DFT results

Formula	Case	Method	Remark	Energy change on ligand uptake [eV]
pristine monoclinic ZrO₂(1̄11)	reaction Zr(SCH3)2* + CH3SH(g) → Zr(SCH3)3* + H* (on O) at a top Zr atom (originally bonded to 6 O), 1.33 nm² surface cell	RPBE//r2SCAN+rVV10	not checked against measurements; a state may be metastable	1.18